Simulation summary

We ran r2SCAN on HSE06 geometries on Y incorporated on the Si sublattice in zinc-blende SiGe (an ordered alloy, charge 0, spin 1/2, about Cs symmetry, nucleus: Si with 4 Ge at 2.39 to 2.40 Å, 5.5 Å from the atom with the most spin, mean of 3 alike) (remark: sensitive to the k-mesh) and found that its local spin population from Voronoi analysis is 0.029 electrons. When Pt incorporated on the Al sublattice in sapphire (Al2O3) (spin magnetic moments of 1 and 2 μB in charge states 0 and -1, respectively) is calculated with DD-r2SCAN (remark: such barriers missed their lab check, and real ones can be far lower), the classical barrier to electron trapping by the defect in charge state 0, from configuration-coordinate curves is 1.04 eV, the Marcus barrier for electron capture in charge state 0 is 1.11 eV and the Eb (Marcus), hole capture, q = -1 is 1.96 eV. We ran LAK on r2SCAN geometries on a Zn atom (bonded to 4 O at 1.98 to 2.07 Å) in indium zinc oxide (amorphous, 1 In per 5 Zn) (defect-free, melt-quenched sample 6) (remark: such values missed their lab check; a learned potential made the glass) and found that its ⁶⁷Zn NMR quadrupolar coupling parameter C_Q is 20.3 MHz. We ran harmonic transition-state theory on optB88-vdW//rev-vdW-DF2 on the reaction MoHCp(CO)3* → MoCp(CO)3* + H* on Mo(110) precovered with 9.1 CO per nm² (surface cell area 1.75 nm²) (remark: the same calculation in rev-vdW-DF2 missed its lab check on clean surfaces' barriers; any barrier to entering the layer is left out; may be too fast, as any rise to the separated fragments isn't counted) and found that its log10 of the reactive sticking probability at 300 °C, assuming no blocking by the layer is 0.0. When a Si atom (bonded to 4 O at 1.59 to 1.69 Å; 2.5 Å from the defect's centre; 0.9 Å into the amorphous SiO2 from the SiO2/Hf0.5Zr0.5O2 interface nearest the channel's lower face) at interstitial H (charge -1; 1.6 Å into the amorphous Hf0.5Zr0.5O2 from the SiO2/Hf0.5Zr0.5O2 interface nearest the channel's lower face) in a stack of Hf0.5Zr0.5O2/SiO2/(001) Si heterostructure is calculated with HSE06 ΔSCF (remark: atoms' shifts narrowly missed their lab check; one small model of the interface; includes a wider rearrangement of the stack; the frozen core made Si's shifts 12% too large in test molecules), the Si 2p chemical shift relative to the same atom in the absence of the defect is -0.18 eV. We ran RPBE//r2SCAN+rVV10 on the etch step *OH + *OH → *O + H2O(g) (H2O forming from OH and a neighbouring OH; once the site has reacted with 2 HBr) on pristine RuO2(110) surface (1.18 nm² surface cell) (remark: not checked against measurements; a better way to the gas may need less; its electronic state is in doubt; r2SCAN+rVV10's magnetism here may be an artefact; the initial surface may have a lower form) and found that its overall energy barrier, desorption included (largest energy rise from any state to any later state) is 1.92 eV. When an ordered monolayer of the alcohol C4H10O (R-OH → RO* + H*, R = butyl, H* on a surface anion) on clean monoclinic ZrO2(-111) (4.51 molecules/nm², 2 per cell) is calculated with BEEF-vdW on rev-vdW-DF2 geometries (remark: not checked against measurements; protons moved, so the layer isn't quite the equation's product), the reaction energy per molecule relative to the uncoated surface and gas-phase molecules (negative = favorable) is -1.14 eV. When V at the Σ3 (112)[1-10] symmetric tilt grain boundary in fcc Cu (most stable site, one solute atom per 0.63 nm²) is calculated with r2SCAN meta-GGA, the solute-to-nearest-Cu distance for the V solute is 2.50 Å, the atoms-in-molecules (AIM) charge of the V solute atom is 1.03 e, the Hirshfeld magnetic moment on the V solute atom is 2.27 μ_B and the vanadium solute atomic volume from Voronoi analysis is 13.0 Å³. We ran DD-PBE0 on HSE06 geometries on a pair made of C incorporated on the Si sublattice and Ti incorporated on the Si sublattice in beta-Si3N4 (charge -3, spin 1/2, about C1 symmetry, nucleus: C with 3 N at 1.43 to 1.51 Å and 1 Si at 1.88 Å, part of the defect, 3.12 Å from the atom with the most spin) and found that its isotropic ¹³C hyperfine coupling constant is 2.62 MHz, its anisotropic ¹³C HFC A_aniso (A∥ = A_iso + 2A_aniso) is 0.55 MHz and its local spin population from Voronoi analysis is -0.001 electrons. When the B_i-O_i defect pair in Ru (space group P63/mmc) (96-site supercell, pair separation 3.16 Å, 1 common host neighbor, B coordinated by 6 Ru and O by 4 Ru) is calculated with PBEsol on rescaled r2SCAN geometries (remark: not checked against measurements; may not be converged with the cell's size), the E_bind (> 0 attractive, < 0 repulsive) is -0.196 eV. We ran RPBE//r2SCAN+rVV10 on the reaction Zr(CH3COO)3* + CH3COOH(g) → Zr(CH3COO)4* + H* (on O) at a top Zr atom (originally bonded to 6 O) on clean m-ZrO2(-111) (1.33 nm² surface cell) (remark: not checked against measurements; a state may be metastable) and found that its ΔE_uptake of the ligand is 0.78 eV. We ran r2SCAN+rVV10 on the reaction Ga-O-H* + SiH(NMe2)3 → Ga-O-SiH(NMe2)2* + HNMe2 (next cycle's ligand exchange; following O-H* + GaMe3 → O-GaMe2* + CH4 and then O-GaMe2* + H2O → O-GaMe(OH)* + CH4 and then O-GaMe(OH)* + H2O → O-Ga(OH)2* + CH4; the grafted Ga is bonded to one O and one OH of the surface) on α-cristobalite SiO2(101) with a single-silanol density of 4.9 nm⁻² (1.63 nm² supercell) (remark: this method missed its lab check on barriers; a barrierless path may exist; a higher saddle may lie on the way; a lower path may exist; the by-product is still bonded; the starting surface has a lower form) and found that its reverse barrier from the adsorbed products is 0.53 eV. We ran DD-PBE0 on HSE06 geometries on Rh incorporated on the Ti sublattice in rutile (TiO2) (charge +2, spin 3/2, about C2 symmetry, nucleus: O with 3 Ti at 1.93 to 1.99 Å, 4.5 Å from the atom with the most spin, mean of 4 alike) (remark: the ground state is unsure) and found that its isotropic ¹⁷O hyperfine constant A_iso is -0.38 MHz, its anisotropic part b of the ¹⁷O hyperfine interaction (A∥ = a_iso + 2b) is -0.74 MHz and its local spin population from Voronoi analysis is 0.011 electrons. We ran r2SCAN meta-GGA on GaN (space group F-43m) (under (111)[11-2] shear, all other stress components relaxed) and found that its lowest phonon frequency on a small supercell's q-grid at shear strain γ = 42% (zone-center acoustic modes omitted, negative for an unstable mode) is 3.93 THz. When a pair made of Mg incorporated on the Zn sublattice and a missing In atom in ZnGaInO4 (space group P2/m) (ordered cation arrangement, at the In site with 6 O nearest neighbours, mean distance 2.19 Å, net magnetization 2 μB in charge state -1 and 1 μB in charge state -2) is calculated with HISS (remark: the same atoms are lower as another defect), the offset ΔQ of the potential energy curve minima for charge states -1 and -2 is 3.14 amu^½ Å and the largest atom displacement on changing charge state, -1/-2 is 0.20 Å. We ran r2SCAN meta-GGA on Ir diffusion via vacancies in TaN (space group P-62m) (substitutional on the Ta site, paired with V_Ta) and found that its QTAIM charge of Ir in the ground-state configuration is -0.15 e, its m_Ir, lowest-energy state is 0 μ_B, its relaxation volume in the lowest-energy state is -3.4 Å³, its nearest iridium-nitrogen separation in the lowest-energy state is 2.06 Å and its nearest iridium-tantalum separation in the lowest-energy state is 2.48 Å. We ran r2SCAN meta-GGA on a Ti_Al substitutional defect at the Σ7 (321)[-111] symmetric tilt GB in RuAl (CsCl type) (Al substitutional site, 2.3 Å off the boundary plane, 1 solute/1.00 nm²) (remark: not checked against measurements) and found that its solute segregation energy, referenced to a substitutional site in bulk RuAl (negative values favour segregation) is 0.15 eV. We ran HSE06 on r2SCAN+rVV10 geometries on polar orthorhombic (Pca21) HfO2 with Sr on 3.12% of the cation sites and Ta on 6.25% of the cation sites (stress-free, one quasi-random Hf29Ta2SrO64 cell, uniform polarization reversal with oxygen crossing the cation planes, through Pbcm) (remark: not checked against measurements) and found that its polarization switching barrier is 186.5 meV per formula unit. We ran PBEsol on rescaled r2SCAN geometries on one argon atom introduced into the amorphous Ti35Si22N43 structure (in one cell, at the highest saddle of the easiest endless path, with nearby atoms Ti 2.49, N 2.51, Ti 2.52, N 2.56, Si 2.56, Si 2.63, N 2.68, N 2.68, N 2.78, Ti 3.00 Å away, without zero-point energy) (remark: not checked against measurements; for H in metallic glasses such barriers are mostly above the measured ones; a learned potential made the glass) and found that its activation energy for permeation per atom, referenced to gaseous Ar is 6.87 eV. When the complex of H with a Ge dangling bond (three Ge neighbors) in the vicinity of the Ge(001)/GeO2 interface (1.5 Å from interface 2 on the Ge side) is calculated with r2SCAN meta-GGA (remark: one site in one model; shallow levels aren't counted; a lower structure may be missing), the charge state stable for all Fermi levels in the Ge band gap is 0.00 e. When heavily Tl-doped Si3Ge (P-4m2) with 6.25% substitution on the Ge sublattice (7.5×10²⁰ cm⁻³) (non-SOC calculation, ordered alloy host at its undoped r2SCAN lattice constants, periodic neutral impurity array) is calculated with HSE06 on r2SCAN geometries (remark: not checked against measurements), the VBM shift upon doping, with host-core alignment is 0.238 eV, the unfolded spectral weight of the valence band maximum is 86 %, the fraction of the valence band edge state on thallium is 7.0 %, the CBM shift upon doping, with host-core alignment is 0.036 eV, the retained spectral weight at the conduction band minimum (CBM) is 97 % and the fraction of the conduction band edge state on thallium is 3.6 %. We ran r2SCAN meta-GGA on CoPtO2 (0001) (space group R-3m) (delafossite structure, 17.8 Å slab, relaxed in the 1×1 cell, cut between atomic planes 2.00 Å apart, with O outermost on one side and Pt on the other) (remark: r2SCAN probably overstates the clean faces' magnetism) and found that its WF (on the side cut with O outermost) is 7.8 eV and its WF (on the side cut with Pt outermost) is 5.6 eV. We ran optB86b-vdW on r2SCAN geometries on Ga diffusion via vacancies in IrO2 (space group P42/mnm) (substitutional on the Ir site, paired with V_Ir) (remark: the same calculation in r2SCAN missed its lab check) and found that its extrinsic diffusion activation energy (fixed vacancy concentration) is 4.62 eV. When a Zn atom (bonded to 4 O at 1.93 to 1.99 Å) in amorphous In-Zn oxide (In:Zn = 1:2) (defect-free, quenched sample 6) is calculated with r2SCAN with semicore states (remark: such values missed their lab check; a learned potential made the glass), the ⁶⁷Zn NMR quadrupolar coupling parameter C_Q is 16.3 MHz.